r²SCAN gives Mg5O4Te in P-42_1m, #113 a time between a hot electron's emissions of polar phonons of 7.7 fs, a cooling rate of a hot electron by polar phonons of 8.301 eV/ps, a mass of a hot electron of 0.315 mₑ and a difference 1/ε∞ − 1/ε0 behind the cooling of 0.1124.